First-principles data

Formula	Space group	System	Method	Mean outward shift of the defect site's first shell of neighbours [Å]	Largest shift of a host atom [Å]
V2Pt9Au	P4/mmm	neutral Pt vacancy (site 1 of 4), 24-atom cell	PBEsol	-0.008	0.035
MgY3Ni8	Cm	neutral Ni vacancy (site 2 of 4), 36-atom cell	r2SCAN	0.032	0.069
Ge<sub>7</sub>Si<sub>4</sub>C	#8	neutral V<sub>Ge</sub> defect (site 6 of 7), 36 atoms/cell	r2SCAN	-0.347	0.512
antimony telluroiodide (SbTeI)	#12	neutral Sb<sub>I</sub> defect, 36 atoms/cell	r2SCAN+D3(BJ)	-0.349	0.963